DFT results

YGaF6 in Fm-3m, no. 225 by DD-r²SCANH -> calculated energy gap 13.10 eV
ZrSnS2Te2 in P3m1, no. 156 by rVV10 (remark: without LO-TO splitting) -> highest-frequency Γ mode without LO–TO splitting 282 cm^-1
WPtAg in P4/nmm, +2.4% biaxial strain in the (001) plane, other dimensions held by EAM (force field) (remark: without LO-TO splitting) -> highest-frequency Γ mode without LO–TO splitting 165 cm^-1
Mg2AlB6 in R-3m by PBEsol -> longitudinal acoustic velocity (polycrystalline average) 10.81 km/s, speed of sound (shear waves, polycrystal) 6.612 km/s, Debye temperature ΘD from the average sound velocity 1044 K